{"formula": "Ca4Pt3Ag intermetallic", "sg": "No. 166", "xc": "vdW-DF2", "remark": "doubtful: it includes the strain energy of another functional's geometry", "enthalpy of formation [eV atom⁻¹]": -1.04}
{"formula": "Co4Ru3Ni", "sg": "P-4m2", "xc": "HSE12s", "remark": "doubtful: the run may have ended in a false, metastable or unconverged electronic or spin state", "DOS within ~0.4 eV of EF [states/eV per atom]": 0.484, "spin polarization ratio near the Fermi energy [%]": -39.51, "max. atomic spin moment ms [Bohr magnetons]": 2.348}
{"formula": "Ni5Cu intermetallic", "sg": "No. 187", "xc": "r2SCAN meta-GGA", "DOS within ~0.2 eV of EF [states/eV per atom]": 1.169, "spin polarization ratio near the Fermi energy [%]": -75.07, "max. atomic spin moment ms [Bohr magnetons]": 0.787}
{"formula": "La4Ni3Pt3Mn2Si8", "sg": "C2", "xc": "GGA-PBEsol", "average volume per atom [Å3/atom]": 16.8}
{"formula": "FeNiSe4 (iron nickel selenide)", "sg": "No. 12", "xc": "rVV10", "net magnetization [μB per atom]": 0.23}
{"formula": "Ag3Sn intermetallic", "sg": "No. 44", "xc": "r2SCAN meta-GGA", "enthalpy of formation [eV atom⁻¹]": 0.06, "measured": "Ag3Sn (ε, Pmmn): formation enthalpy -16.7 kJ/mol (298 K, nominal composition Ag0.744Sn0.256, tin solution calorimetry)"}
{"formula": "Cd3Hg2STe4", "sg": "No. 1", "case": "(010) surface, film 4.5 angstroms in thickness", "xc": "GGA-PBEsol", "E_surf [J/m²]": 0.20}
{"formula": "BaPd2Ge", "sg": "P63/mmc", "case": "(11-20) surface, 6.6 Å film", "xc": "vdW-DF3-opt1", "calculated band gap Eg [eV]": 0.00}
{"formula": "La2IrPd intermetallic", "sg": "No. 38", "case": "(010) surface, film 7.9 angstroms in thickness", "xc": "optB88-vdW", "DOS within ~0.2 eV of EF [states/eV per atom]": 0.750}
{"formula": "MgTa4Rh5 intermetallic", "sg": "No. 123", "case": "(101) surface, film 11.4 angstroms in thickness", "xc": "MS-PBEl", "WF [eV]": 3.99}
{"formula": "HfZr2TiS8 (hafnium zirconium titanium sulfide)", "sg": "No. 6", "case": "isolated sheet, 1 layer thick", "xc": "rVV10", "effective mass of electrons [m_e]": 0.60}
{"formula": "YB6 (yttrium boride)", "sg": "No. 221", "case": "(110) surface, film 5.8 angstroms in thickness", "xc": "DFT-LDA", "DOS within ~0.2 eV of EF [states/eV per atom]": 0.372}